Simulation summary

1. Si$_{0.5}$Ge$_{0.5}$(100) (2×1), H-capped on every dimer atom, with 19.6 nm⁻² of extra O added, recoil ejection of SiO from the surface, kick along the outward normal to the group SiO as a whole with ligands that it shared with its neighbours, which has 2 Si-O, 1 Si-Ge and 1 O-Si bonds to the surface and whose Si lies 4.75 Å below the highest atom, 1.22 nm² cell at 0 K: r2SCAN molecular dynamics (remark: not checked against measurements; may be off, as the trajectory didn't conserve energy well) est. post-escape outward K.E. of SiO (recoil energy 16.37 eV) 0.15 eV